Computed values

## amorphous Al₂O₃ with 7.2 OH/nm², reaction OH* + Si(nBu)(OH)3 → C4H11O3Si* + H2O (Si(nBu)(OH)3 = butyltrihydroxysilane), 1.11 nm² of surface per supercell
r2SCAN+rVV10 results
remark: not checked against measurements; one patch of a glass that a learned potential made; the slab has a lower form
final-state energy with products adsorbed, relative to reactants at infinite separation: -1.52 eV
reaction energy to the fully separated products, referenced to the separated reactants: -0.50 eV
ΔE_des (gaseous product): 1.01 eV

## β′-AuZn, r2SCAN lattice parameters and atomic positions
HSE06 + Boltzmann transport with a constant mean free path results
remark: the same calculation in r2SCAN missed its lab check; the lattice has imaginary phonons at 295 K in one or more functionals
Hall carrier concentration nH at 295 K (from the magnitude of the mean RH): 13.5 ×10²² cm⁻³
Hall mobility at 295 K normalized to a 1 nm mean free path: 0.556 cm² V⁻¹ s⁻¹